Calculated properties

Task: estimate the HSE06 ΔSCF on r²SCAN+rVV10 geometries result for a Cl atom (bonded to 2 In of the surface) of reacted SiHCl3 (split into Cl2HSi (on O) and Cl (on In)) on bare (111) surface of cubic bixbyite In2O3 (adsorbate coverage of 0.56 per nm²) (remark: its lab check passed, but had no case like this; other products may be lower).
Answer: EB(Cl 2p3/2) (adsorbate-free surface E_vac = 0, calibrated to one experimental line) 203.33 eV

Q: What does HSE06 ΔSCF on r²SCAN+rVV10 geometries give for a Cl atom (bonded to Si; one of 6 alike) of intact adsorbed Si2Cl6 on Si(100)-(2×1), with one NH2 and one H on each dimer, and every NH2 on the same side of the row (coverage 0.85 per nm²) (remark: its lab check passed, but had no case like this)?
A: The EB(Cl 2p3/2) (adsorbate-free surface E_vac = 0, calibrated to one experimental line) is 203.50 eV.

Task: estimate the HSE06 ΔSCF on r²SCAN+rVV10 geometries result for a Cl atom (in Cl3HMoO; bonded to Mo, and to Hf of the surface; one of 2 alike) of the adsorbed product of the step O-MoCl4* + H2O → O-MoCl3(OH)* + HCl (earlier: MoCl5 binds at O-H and loses Cl as HCl) on hydroxylated monoclinic HfO2(-111), with 2.3 terminal OH and 2.3 bridging OH per nm² (coverage 0.76 per nm²) (remark: its lab check passed, but had no case like this; the product may have lower forms).
Answer: EB(Cl 2p3/2) (adsorbate-free surface E_vac = 0, calibrated to one experimental line) 204.10 eV

Task: estimate the r²SCAN ΔSCF on r²SCAN+rVV10 geometries result for a Cl atom (in Cl4Ta; bonded to Ta; one of 4 alike) of the adsorbed product of the step N-H* + TaCl5 → N-TaCl4* + HCl on β-Si3N4(0001) slab terminated by 6.0 NH2 and 6.0 NH per square nanometer of surface (adsorbate coverage of 0.67 per nm²) (remark: its lab check passed, but had no case like this; the product may have lower forms).
Answer: EB(Cl 2p3/2) (adsorbate-free surface E_vac = 0, calibrated to one experimental line) 202.41 eV

Task: estimate the PBEsol ΔSCF on r²SCAN+rVV10 geometries result for a Cl atom (bonded to Sn of the surface) of reacted SiMe3Cl (split into C3H9Si (on O) and Cl (on Sn)) on clean rutile SnO2(110) (adsorbate coverage of 0.78 per nm²) (remark: its lab check passed, but had no case like this; other products may be lower).
Answer: EB(Cl 2p3/2) (adsorbate-free surface E_vac = 0, calibrated to one experimental line) 204.17 eV

Task: estimate the PBEsol ΔSCF on r²SCAN+rVV10 geometries result for a Cl atom (bonded to Al; one of 3 alike) of intact adsorbed AlCl3 on α-cristobalite SiO2(101) with 4.9 Si-H groups per nm² (adsorbate coverage of 0.61 per nm²) (remark: its lab check passed, but had no case like this).
Answer: EB(Cl 2p3/2) (adsorbate-free surface E_vac = 0, calibrated to one experimental line) 204.40 eV

Task: estimate the r²SCAN ΔSCF on r²SCAN+rVV10 geometries result for a Cl atom (bonded to W; one of 2 alike) of intact adsorbed WOCl4 on Ru(0001)-(2×2) with 0.25 ML of O in hcp sites (adsorbate coverage of 0.99 per nm²) (remark: its lab check passed, but had no case like this; at best metastable, as a reacted form is lower).
Answer: Cl 2p3/2 core-level binding energy relative to EF (calibrated against one experimental peak) 197.93 eV

Q: What does HSE06 ΔSCF on r²SCAN+rVV10 geometries give for a Cl atom (in BCl2; bonded to B; accepting an H bond from O; one of 2 alike) of the adsorbed product of the step O-H* + BCl3 → O-BCl2* + HCl on ZnO(10-10) (wurtzite), hydroxylated, with 3.0 terminal OH/nm², 3.0 bridging OH/nm² and 3.0 H2O/nm² (adsorbate coverage of 0.75 per nm²) (remark: its lab check passed, but had no case like this; the product may have lower forms)?
A: The EB(Cl 2p3/2) (adsorbate-free surface E_vac = 0, calibrated to one experimental line) is 203.75 eV.

Task: estimate the HSE06 ΔSCF on r²SCAN+rVV10 geometries result for a Cl atom (bonded to Si, and to Cu of the surface) of intact adsorbed SiMe3Cl on clean Cu2O(111) (adsorbate coverage of 0.81 per nm²) (remark: its lab check passed, but had no case like this; another termination may be more stable; the surface is metastable, as it has a lower form; includes a rearrangement of the slab; at best metastable, as a reacted form is lower).
Answer: EB(Cl 2p3/2) (adsorbate-free surface E_vac = 0, calibrated to one experimental line) 205.63 eV

Q: What does RPBE ΔSCF on r²SCAN+rVV10 geometries give for a Cl atom (bonded to 3 W of the surface; one of 2 alike) of the adsorbed product of the step WCl4* → WCl3* + Cl* (earlier: WCl5 dissociates at its bond to Cl) on adsorbate-free W (110) facet (adsorbate coverage of 0.88 per nm²) (remark: its lab check passed, but had no case like this; the product may have lower forms)?
A: The Cl 2p3/2 core-level binding energy relative to EF (calibrated against one experimental peak) is 199.62 eV.

Q: What does r²SCAN ΔSCF on r²SCAN+rVV10 geometries give for a Cl atom (bonded to 3 Mo of the surface; one of 3 alike) of reacted SiMeCl3 (split into CH3Si (on Mo) and 3 × Cl (on Mo)) on adsorbate-free Mo (110) facet (adsorbate coverage of 0.89 per nm²) (remark: its lab check passed, but had no case like this; other products may be lower)?
A: The Cl 2p3/2 core-level binding energy relative to EF (calibrated against one experimental peak) is 199.48 eV.

Q: What does PBEsol ΔSCF on r²SCAN+rVV10 geometries give for a Cl atom (bonded to 3 Pt of the surface; one of 2 alike) of the adsorbed product of the step SiH2Cl* → SiH2* + Cl* (earlier: SiH2Cl2 dissociates at its bond to Cl) on bare Pt(111) (coverage 0.94 per nm²) (remark: its lab check passed, but had no case like this; the program warned about the relaxation's electronic state; the product may have lower forms)?
A: The Cl 2p3/2 core-level binding energy relative to EF (calibrated against one experimental peak) is 198.40 eV.

Q: What does PBEsol ΔSCF on r²SCAN+rVV10 geometries give for a Cl atom (in Cl3Si; bonded to Si, and to Ga of the surface) of reacted SiCl4 (split into Cl3Si (on Ga and N) and Cl (on Ga)) on clean GaN(10-10) (adsorbate coverage of 1.01 per nm²) (remark: its lab check passed, but had no case like this; other products may be lower)?
A: The EB(Cl 2p3/2) (adsorbate-free surface E_vac = 0, calibrated to one experimental line) is 205.39 eV.

Task: estimate the r²SCAN ΔSCF on r²SCAN+rVV10 geometries result for a Cl atom (in Cl2HSi; bonded to Si, and to Cu of the surface) of reacted SiHCl3 (split into Cl2HSi (on Cu) and Cl (on Cu)) on adsorbate-free Cu (100) facet (adsorbate coverage of 0.99 per nm²) (remark: its lab check passed, but had no case like this; other products may be lower).
Answer: Cl 2p3/2 core-level binding energy relative to EF (calibrated against one experimental peak) 198.97 eV

Q: What does r²SCAN ΔSCF on r²SCAN+rVV10 geometries give for a Cl atom (bonded to Ti) of intact adsorbed TiCl4 on bare monoclinic ZrO2(-111) (coverage 0.75 per nm²) (remark: its lab check passed, but had no case like this)?
A: The EB(Cl 2p3/2) (adsorbate-free surface E_vac = 0, calibrated to one experimental line) is 204.16 eV.

Task: estimate the HSE06 ΔSCF on r²SCAN+rVV10 geometries result for a Cl atom (bonded to Ge of the surface) of reacted Si2Cl6 (split into Cl5Si2 (on Ge) and Cl (on Ge)) on p(2×2) asymmetric-dimer reconstruction of clean Ge(100) (adsorbate coverage of 0.78 per nm²) (remark: its lab check passed, but had no case like this; other products may be lower).
Answer: EB(Cl 2p3/2) (adsorbate-free surface E_vac = 0, calibrated to one experimental line) 203.06 eV

Task: estimate the PBEsol ΔSCF on r²SCAN+rVV10 geometries result for a Cl atom (in Cl3Si; bonded to Si; accepting 2 H bonds from N; one of 3 alike) of the adsorbed product of the step N-H* + SiCl4 → N-SiCl3* + HCl on TiN(111) with a full NH adlayer extending the nitrogen sublattice (adsorbate coverage of 1.08 per nm²) (remark: its lab check passed, but had no case like this; an idealized termination; the product may have lower forms).
Answer: Cl 2p3/2 core-level binding energy relative to EF (calibrated against one experimental peak) 200.43 eV

Task: estimate the HSE06 ΔSCF on r²SCAN+rVV10 geometries result for a Cl atom (in Cl3Ti; bonded to Ti, and to Al of the surface; Cl-Ti 2.55 Å, Cl-surface Al 2.26 Å) of the adsorbed product of the step TiCl4 → TiCl3* + Cl* on clean AlN(10-10) (adsorbate coverage of 1.08 per nm²) (remark: its lab check passed, but had no case like this; the product may have lower forms).
Answer: EB(Cl 2p3/2) (adsorbate-free surface E_vac = 0, calibrated to one experimental line) 204.09 eV

Q: What does r²SCAN ΔSCF on r²SCAN+rVV10 geometries give for a Cl atom (bonded to Hf) of intact adsorbed HfCl4 on La2O3(0001) (hexagonal, hydroxylated, 10.0 OH/nm²) (adsorbate coverage of 0.83 per nm²) (remark: its lab check passed, but had no case like this; one of several forms of this termination; the surface is metastable, as it has a lower form; a bond of the surface opens; a little less sure, as it converged slowly)?
A: The EB(Cl 2p3/2) (adsorbate-free surface E_vac = 0, calibrated to one experimental line) is 201.58 eV.

Task: estimate the HSE06 ΔSCF on r²SCAN+rVV10 geometries result for a Cl atom (bonded to W; accepting an H bond from O) of intact adsorbed WOCl4 on (0001)-oriented α-Al2O3 with its surface hydroxylated to 15.3 bridging OH per nm² (adsorbate coverage of 0.73 per nm²) (remark: its lab check passed, but had no case like this; a bond of the surface opens).
Answer: EB(Cl 2p3/2) (adsorbate-free surface E_vac = 0, calibrated to one experimental line) 202.52 eV

Q: What does RPBE ΔSCF on r²SCAN+rVV10 geometries give for a Cl atom (bonded to Si) of intact adsorbed SiH3Cl on clean C54-TiSi2(001) (adsorbate coverage of 0.64 per nm²) (remark: its lab check passed, but had no case like this; the thin slab distorts; the surface is metastable, as it has a lower form; at best metastable, as a reacted form is lower)?
A: The Cl 2p3/2 core-level binding energy relative to EF (calibrated against one experimental peak) is 198.74 eV.

Q: What does r²SCAN ΔSCF on r²SCAN+rVV10 geometries give for a Cl atom (bonded to 3 Ir of the surface) of the adsorbed product of the step WCl5 → WCl4* + Cl* on adsorbate-free Ir (111) facet (adsorbate coverage of 0.98 per nm²) (remark: its lab check passed, but had no case like this; the product may have lower forms)?
A: The Cl 2p3/2 core-level binding energy relative to EF (calibrated against one experimental peak) is 198.63 eV.

Task: estimate the PBEsol ΔSCF on r²SCAN+rVV10 geometries result for a Cl atom (bonded to 3 Y of the surface) of reacted HfCl4 (split into Cl3Hf (on O and Y) and Cl (on Y)) on bare bixbyite Y2O3(111) (coverage 0.52 per nm²) (remark: its lab check passed, but had no case like this; other products may be lower).
Answer: EB(Cl 2p3/2) (adsorbate-free surface E_vac = 0, calibrated to one experimental line) 203.16 eV

Task: estimate the r²SCAN ΔSCF on r²SCAN+rVV10 geometries result for a Cl atom (bonded to 3 Ta of the surface) of the adsorbed product of the step AlCl3 → AlCl2* + Cl* on adsorbate-free Ta (110) facet (adsorbate coverage of 0.81 per nm²) (remark: its lab check passed, but had no case like this; the product may have lower forms).
Answer: Cl 2p3/2 core-level binding energy relative to EF (calibrated against one experimental peak) 199.73 eV

Task: estimate the HSE06 ΔSCF on r²SCAN+rVV10 geometries result for a Cl atom (bonded to Ga of the surface) of reacted SiH2Cl2 (split into ClH2Si (on As) and Cl (on Ga)) on clean In0.5Ga0.5As(110) (adsorbate coverage of 0.69 per nm²) (remark: its lab check passed, but had no case like this; the alloy is an ordered stand-in; other products may be lower).
Answer: EB(Cl 2p3/2) (adsorbate-free surface E_vac = 0, calibrated to one experimental line) 202.74 eV

Task: estimate the HSE06 ΔSCF on r²SCAN+rVV10 geometries result for a Cl atom (bonded to P and In of the surface) of reacted ClF3 (split into Cl (on In and P), 2 × F (on In) and F (on P)) on clean InP(110) (adsorbate coverage of 0.68 per nm²) (remark: its lab check passed, but had no case like this; other products may be lower).
Answer: EB(Cl 2p3/2) (adsorbate-free surface E_vac = 0, calibrated to one experimental line) 204.85 eV

Q: What does r²SCAN ΔSCF on r²SCAN+rVV10 geometries give for a Cl atom (no bond to the surface; accepting 3 H bonds from O; one of 2 alike) of reacted SiH2Cl2 (split into SiH2 (on O) and 2 × Cl (with no bond to the surface)) on MgO(111) (hydroxylated, bridging OH: 13.1 nm⁻²) (adsorbate coverage of 1.09 per nm²) (remark: its lab check passed, but had no case like this; other products may be lower)?
A: The EB(Cl 2p3/2) (adsorbate-free surface E_vac = 0, calibrated to one experimental line) is 200.14 eV.

Q: What does RPBE ΔSCF on r²SCAN+rVV10 geometries give for a Cl atom (in Cl3Si; bonded to Si; one of 2 alike) of reacted Si2Cl6 (split into Cl3Si (on Pd), 2 × Cl (on Pd) and ClSi (on Pd)) on adsorbate-free Pd (111) facet (adsorbate coverage of 0.95 per nm²) (remark: its lab check passed, but had no case like this; other products may be lower)?
A: The Cl 2p3/2 core-level binding energy relative to EF (calibrated against one experimental peak) is 198.31 eV.

Task: estimate the r²SCAN ΔSCF on HSE06 geometries result for an added Cl atom (bonded to 3 Al at 2.26 to 2.44 Å; 5.2 Å into the amorphous Al2O3 from the interface) at an O vacancy with added Cl (charge +1; 5.2 Å into the amorphous Al2O3 from the interface) in a stack of Al2O3 on InGaZnO4 (both amorphous) (remark: atoms' shifts narrowly missed their lab check; one small model of the interface).
Answer: core-level Cl 2p3/2 binding energy (on a scale that puts the mean O 1s line of the amorphous Al2O3 at 531 eV, calibrated to one measured line of each element) 200.45 eV

Q: What does r²SCAN ΔSCF on r²SCAN+rVV10 geometries give for a Cl atom (in Cl2Ga; bonded to Ga, and to Si of the surface) of reacted GaCl3 (split into Cl2Ga (on Co and Si) and Cl (on Co and Si)) on pristine CoSi2(111) terminated by a complete Si–Co–Si triple layer (adsorbate coverage of 0.91 per nm²) (remark: its lab check passed, but had no case like this; other products may be lower)?
A: The Cl 2p3/2 core-level binding energy relative to EF (calibrated against one experimental peak) is 198.69 eV.

Q: What does r²SCAN ΔSCF on r²SCAN+rVV10 geometries give for a Cl atom (in C2H6ClSi; bonded to Si, and to Si of the surface) of reacted SiMe3Cl (split into C2H6ClSi (on C and Si) and CH3 (on Si)) on bare 4H-SiC(11-20) (coverage 0.93 per nm²) (remark: its lab check passed, but had no case like this; other products may be lower)?
A: The EB(Cl 2p3/2) (adsorbate-free surface E_vac = 0, calibrated to one experimental line) is 205.86 eV.

Task: estimate the r²SCAN ΔSCF on r²SCAN+rVV10 geometries result for a Cl atom (bonded to Ge, and to Ni of the surface; one of 2 alike) of intact adsorbed GeCl4 on bare NiSi(010), in the setting Pnma, whose b is the shortest axis (coverage 0.89 per nm²) (remark: its lab check passed, but had no case like this; the thin slab distorts; the surface is metastable, as it has a lower form; partly dissociated, with a bond stretched by over 18%; at best metastable, as a reacted form is lower).
Answer: Cl 2p3/2 core-level binding energy relative to EF (calibrated against one experimental peak) 197.90 eV